Computed values

orthorhombic Hf₂MoPtSi₂(010) (space group No. 31) (thickness t = 13.4 Å) was studied in HSE06 hybrid DFT (remark: doubtful: it includes the strain energy of another functional's geometry), where its specific surface energy equals 2.74 J/m^2.
A neutral Pt vacancy (next to 12 Pt) in Pt7Sn (space group Fm-3m) (32-atom cell, Pt-rich) was studied in optB88-vdW (remark: doubtful: it includes the strain energy of another functional's geometry), where its formation enthalpy equals 1.02 eV.
The (010) surface of Ca6PdAu5 (space group Cmmm) (15.1 Å film) was studied in HSE06 hybrid DFT, where its workfunction equals 2.85 eV.
tetragonal Zr₈NbMoGa₆ (space group No. 121) was studied in vdW-DF3-opt2, where its calculated electronic band gap equals 0.00 eV.
Pb substituting for Ni in gamma′-Ni3Al (space group Pm-3m) (1 in 24) was studied in HSEsol (remark: doubtful: the cell isn't fully relaxed), where its mean density of states in a window of roughly ±0.4 eV centred on EF equals 0.294 states/eV per atom, its spin polarization P close to the Fermi level equals -19.34 %, its net spin magnetization integrated over the cell equals 6.086 μB and its largest atomic spin magnetic moment equals 0.622 μB.
A slab cut parallel to the (101̄0) plane of RhIn₂ (thickness of about 13 Å, with substitution of the outermost In by Mg) was studied in HSE12s, where its mean density of states in a window of roughly ±0.2 eV centred on EF equals 0.327 states/eV per atom.
monoclinic W₄S₆TeSe (space group No. 6) was studied in optB88-vdW (remark: doubtful: it includes the strain energy of another functional's geometry), where its mixing energy relative to W₂S₃Se and W₂S₃Te in the P2/m structure equals 2.866 meV per atom.
Within HSE06 hybrid DFT, orthorhombic SrMg₂O₃ (space group No. 71) is found to have a cell volume per atom of 12.2 A^3/atom.
A neutral In-site vacancy (V_In) (site 2 of 2) in monoclinic Sc₃In₂Al₃N₈ (space group No. 10) (vs. pure elements, 32 atoms/cell) was studied in DFT (PBEsol), where its formation enthalpy equals 4.47 eV.
Hf3P (space group I-4) was studied in HSE06 hybrid DFT, where its calculated electronic band gap equals 0.00 eV.
orthorhombic Rb₂RhCo₂S₄(110) (space group No. 69) (thickness t = 4.9 Å) was studied in r2SCAN meta-GGA, where its electron affinity equals 2.46 eV.
orthorhombic FeNi₅(010) (space group No. 65) (thickness t = 5.2 Å) was studied in DFT-LDA, where its magnetic moment per atom equals 1.03 μB/atom.
Within HISS, monoclinic SrAg₂Te₂(001) (space group No. 15) (thickness t = 10.1 Å) (remark: doubtful: it includes the strain energy of another functional's geometry) is found to have a specific surface energy of 0.17 J/m^2.
SrPbTi6O14 (space group Pm) was studied in r2SCAN0, where its calculated electronic band gap equals 4.06 eV.
Within SevenNet-0 (machine-learned potential), N replacing C (N_C) in hexagonal Ti₃TaC₂ (space group No. 194) (sublattice concentration 1/16) is found to have an energy of substitution of -1.89 eV.
Mg2SiTe4 (space group I-42m) was studied in HISS, where its calculated largest gap near EF equals 2.601 eV and its calculated E_gap (HOMO-LUMO) equals 2.601 eV.
monoclinic TaNbSnO₆ (space group No. 5) was studied in MACE-MPA-0 (machine-learned potential), where its aggregate shear-wave velocity VS equals 2.567 km/s and its Debye temperature from elastic wave velocities equals 357.6 K.
A neutral Si-site vacancy (V_Si) in trigonal Y₃AuAl₃Si₂ (space group No. 157) (27-atom host supercell) was studied in r2SCAN+SOC, where its mean density of states in a window of roughly ±0.4 eV centred on EF equals 0.418 states/eV per atom.
Within DFT (PBEsol), the (001) surface of RuIr (space group Pmma) (14.1 Å film) is found to have a mean density of states in a window of roughly ±0.2 eV centred on EF of 1.029 states/eV per atom.
monoclinic Ag₆P₂TeS₇ (space group No. 6) was studied in SCAN+rVV10 (remark: doubtful: it includes the strain energy of another functional's geometry), where its formation energy from the elements equals -0.23 eV atom⁻¹.
The (100) surface of Pt2ZnGa2 (space group P4/mbm) (3.5 Å film) was studied in HISS (remark: doubtful: it includes the strain energy of another functional's geometry), where its specific surface energy equals 1.59 J/m^2.
Within r2SCAN meta-GGA, Mn replacing Nb (Mn_Nb) (site 2 of 2) in rhombohedral Al₄Nb₃C₆ (space group No. 166) (sublattice concentration 1/12) is found to have an a-axis lattice constant of 3.259 Å, a c-axis lattice parameter of 47.73 Å, an average bond length at the dopant site (6 nearest neighbors) of 2.274 Å and a relative change in mean atomic volume of -0.164 %.
Within BEEF-vdW, CsZnInCl6 (space group P312) is found to have a calculated electronic band gap of 3.77 eV.
Within r2SCAN+SOC, the (110) surface of V3Mo2Rh (space group P4/mmm) (8.6 Å film) is found to have a workfunction of 4.69 eV.